Simulation summary

| Formula | Space group | Functional | Result |
|---|---|---|---|
| orthorhombic Ba₇In₂SbN₂ | Cmmm | r2SCAN+rVV10 | number of electrons in occupied 5p states per Ba atom 6.0; band center ε_5p − EF of occupied Ba states -13.77 eV; number of electrons in occupied 5s states per In atom 1.5; band center ε_5s − EF of occupied In states -4.81 eV; number of electrons in occupied 5p states per In atom 2.8; band center ε_5p − EF of occupied In states -0.78 eV |
| cubic intermetallic ScNiPtIn | F4̄3m | r2SCAN | number of electrons in occupied 3d states per Sc atom 1.9; band center ε_3d − EF of occupied Sc states -2.67 eV; number of electrons in occupied 3d states per Ni atom 8.9; band center ε_3d − EF of occupied Ni states -1.71 eV; number of electrons in occupied 5d states per Pt atom 9.0; band center ε_5d − EF of occupied Pt states -3.78 eV |
| monoclinic intermetallic Ba₃Sr₂Pd₂ | C2/m | r2SCAN | number of electrons in occupied 5p states per Ba atom 6.0; band center ε_5p − EF of occupied Ba states -14.36 eV; number of electrons in occupied 4d states per Pd atom 9.7; band center ε_4d − EF of occupied Pd states -2.77 eV |
| hexagonal intermetallic URuSn | P6̄2m | r2SCAN | number of electrons in occupied 6d states per U atom 2.8; band center ε_6d − EF of occupied U states -2.62 eV; number of electrons in occupied 5f states per U atom 2.9; band center ε_5f − EF of occupied U states -0.88 eV; number of electrons in occupied 4d states per Ru atom 7.3; band center ε_4d − EF of occupied Ru states -2.24 eV |
| monoclinic Tl₂Sn₂Se₃ (thallium tin selenide) | C2/m | r2SCAN+rVV10 | number of electrons in occupied 6s states per Tl atom 1.8; band center ε_6s − EF of occupied Tl states -5.54 eV; number of electrons in occupied 6p states per Tl atom 1.2; number of electrons in occupied 5s states per Sn atom 1.8; band center ε_5s − EF of occupied Sn states -6.45 eV; number of electrons in occupied 5p states per Sn atom 1.8 |
| tetragonal Rh₂PdSb (rhodium palladium antimonide) | P4/mmm | r2SCAN | number of electrons in occupied 4d states per Rh atom 8.4; band center ε_4d − EF of occupied Rh states -2.47 eV; number of electrons in occupied 4d states per Pd atom 9.2; band center ε_4d − EF of occupied Pd states -3.40 eV; number of electrons in occupied 5s states per Sb atom 1.6; band center ε_5s − EF of occupied Sb states -10.20 eV |
| monoclinic BiSnF₅ (bismuth tin fluoride) | Cm | r2SCAN | number of electrons in occupied 5p states per Sn atom 0.8; DOS-weighted average of E − E_VBM over occupied Sn 5p states -3.69 eV; number of electrons in occupied 2p states per F atom 5.6; DOS-weighted average of E − E_VBM over occupied F 2p states -3.90 eV |
| rhombohedral Y₃Mn₃S₈ (yttrium manganese sulfide) | R3̄m | r2SCAN | number of electrons in occupied 4d states per Y atom 1.8; number of electrons in occupied 3d states per Mn atom 5.2; band center ε_3d − EF of occupied Mn states -3.10 eV; number of electrons in occupied 3p states per S atom 4.9; band center ε_3p − EF of occupied S states -2.61 eV |